Calculated properties

r²SCAN run on ScY (space group #51) finished: cell volume per atom = 29 Å³ per atom
r²SCAN run on Rb3GaF6 (space group P-1) finished: cell volume per atom = 18 Å³ per atom